Task: estimate the TASK on r2SCAN geometries result for Te-substituted BAs (F-43m, As-site dopant fraction 3.12%, dopant concentration 1.1×10²¹ cm⁻³) (periodic array of neutral dopants, at the undoped r2SCAN lattice, no spin-orbit coupling) (remark: not checked against measurements).
Answer: Fermi level position above the conduction band edge of the undoped host in the rigid-band approximation (RBA) at the same electron count 0.313 eV and density of states at the Fermi energy for a rigid-band model of the pristine host with equal electron density 6.2e+21 per eV per cm³

Q: What does LAK on r2SCAN geometries give for Al-substituted Zn2SnO4 (P4122) (3.12% Zn-site substitution, [Al] = 7.7×10²⁰ cm⁻³) (periodic array of neutral dopants, site beside 6 O, at the undoped r2SCAN lattice, no spin-orbit coupling) (remark: not checked against measurements)?
A: The Fermi level position above the conduction band edge of the undoped host in the rigid-band approximation (RBA) at the same electron count is 0.945 eV and the density of states at the Fermi energy for a rigid-band model of the pristine host with equal electron density is 1.5e+21 per eV per cm³.

Task: estimate the HSE06 on r2SCAN geometries result for bulk AlAs (F-43m) in which 3.12% of the aluminum sites are occupied by silicon (impurity density 6.8×10²⁰ cm⁻³) (periodic array of neutral dopants, at the undoped r2SCAN lattice, no spin-orbit coupling) (remark: not checked against measurements).
Answer: Fermi level position above the conduction band edge of the undoped host in the rigid-band approximation (RBA) at the same electron count 0.337 eV and density of states at the Fermi energy for a rigid-band model of the pristine host with equal electron density 3.5e+21 per eV per cm³

Q: What does LAK on r2SCAN geometries give for Sn-doped α-Ga2O3 (R-3c) with 3.12% of the Ga sites substituted (1.3×10²¹ cm⁻³) (periodic array of neutral dopants, at the undoped r2SCAN lattice, no spin-orbit coupling) (remark: not checked against measurements)?
A: The εF − εc is 1.231 eV.